Simulation summary

| Compound | Symmetry | Theory | Average on-site force constant of In [N/m] | Average on-site force constant of Sb [N/m] | Average on-site force constant of O [N/m] |
|---|---|---|---|---|---|
| InSbO4 | P21/c | r²SCAN | 274 | 560 | 238 |